ωB97X-D3(BJ) run on exchange reaction SnCl2(g) + AlI3(g) → SnClI(g) + AlClI2(g) finished: length of the new tin–iodine bond in the first reaction product = 2.67 angstrom, Mayer bond order of the new Sn-I bond in the first product = 1.12, Hirshfeld atomic charge of tin in product 1 = 0.42 e